Simulation summary

MgRh2PdB (P4/mmm, #123); r²SCAN+SOC; near-Fermi-level density of states (DOS, window half-width ≈ 0.4 eV): 0.743 states/eV per atom
Sc3O (P63/mcm, #193), C(i)×, 24-atom simulation cell; AM05; near-Fermi-level density of states (DOS, window half-width ≈ 0.4 eV): 1.050 states/eV per atom
Pd3Ag13 (Amm2, #38), Zn(Pd) (next to 11 Ag and 1 Pd), 1/6 substitution; LDA; near-Fermi-level density of states (DOS, window half-width ≈ 0.4 eV): 0.281 states/eV per atom
Y2FeZnC (P4/mmm, #123); HSE; near-Fermi-level density of states (DOS, window half-width ≈ 0.4 eV): 0.330 states/eV per atom
Ti4N2PSb (P-6m2, #187), Ti(Sb)×, 32-atom simulation cell; r²SCAN; near-Fermi-level density of states (DOS, window half-width ≈ 0.4 eV): 0.538 states/eV per atom
Pt5S5Se3Te2 (P3m1, #156); rev-vdW-DF2; near-Fermi-level density of states (DOS, window half-width ≈ 0.4 eV): 0.278 states/eV per atom
Cs3RbF8 (Immm, #71); BEEF-vdW; near-Fermi-level density of states (DOS, window half-width ≈ 0.4 eV): 0.664 states/eV per atom
Ta7Cu6 (R-3m), Hf substituting for Ta (12-fold site), 1 in 28; r²SCAN+SOC; near-Fermi-level density of states (DOS, window half-width ≈ 0.4 eV): 0.730 states/eV per atom
LaYAuZn (F-43m, #216), La(Au)×, 32-atom simulation cell; GGA-PBEsol; near-Fermi-level density of states (DOS, window half-width ≈ 0.4 eV): 0.970 states/eV per atom
Ti2Ta5 (I4/mmm), neutral Ta vacancy (next to 13 Ta and 1 Ti), 35-atom cell; r²SCAN; near-Fermi-level density of states (DOS, window half-width ≈ 0.4 eV): 1.339 states/eV per atom
CeNi2Ge2 (I4/mmm, #139); LDA; near-Fermi-level density of states (DOS, window half-width ≈ 0.4 eV): 2.034 states/eV per atom; largest single-site spin moment (m_max): 0.000 μ_B
LiBa5Nb4O15 (R-3m, #166); HSE; near-Fermi-level density of states (DOS, window half-width ≈ 0.4 eV): 0.141 states/eV per atom
LaAuSi (P63mc, #186), V(La)×, 24-atom simulation cell; HISS; near-Fermi-level density of states (DOS, window half-width ≈ 0.4 eV): 0.407 states/eV per atom
SrNi2Si2N (I4/mmm, #139), La(Sr), 1/5 substitution; GGA-PBEsol; near-Fermi-level density of states (DOS, window half-width ≈ 0.4 eV): 0.365 states/eV per atom
Fe8CoNi (P3m1, #156), Al(Fe) (site 5 of 8), dopant: Al, 12.5%; WC (remark: doubtful); near-Fermi-level density of states (DOS, window half-width ≈ 0.4 eV): 1.226 states/eV per atom; spin polarisation in the vicinity of the Fermi level: -2.40 %; total magnetization of the cell: 2.957 μ_B; largest single-site spin moment (m_max): 1.406 μ_B
Ti2V5W5 (P3m1); vdW-DF3-opt1; near-Fermi-level density of states (DOS, window half-width ≈ 0.4 eV): 1.219 states/eV per atom